Calculated properties

Calculations on F on O's site next to Zr on Al's site in alpha-Al2O3 (R-3c) (charge +1, spin 1/2, about C1 symmetry, nucleus: Al with 5 O at 1.76 to 2.00 Å, 2.9 Å from the atom with the most spin) with PBEsol on HSE06 geometries yield a quadrupole coupling eQVzz/h of ²⁷Al of 4.91 MHz and a net spin on the atom (in its Voronoi cell) of 0.046 electrons.